UMn₂P₂ in I4/mmm, tetragonal was studied in PBE, where its magnetic moment equals 0.00 μ_B/atom.
Hg₉O₆Br₂ in P1̄, triclinic was studied in r2SCAN+D4, where its crystallographic density D_x equals 10.31 g/cm³ and its energy relative to the most stable decomposition products equals 78 meV/atom.
Within HSE06, Cs₂AgP in Cmcm, orthorhombic is found to have a calculated band-gap energy of 1.61 eV.
Within r²SCAN, LiLuTi₂O₆ in R3, rhombohedral is found to have a V/N of 10.8 Å³ per atom.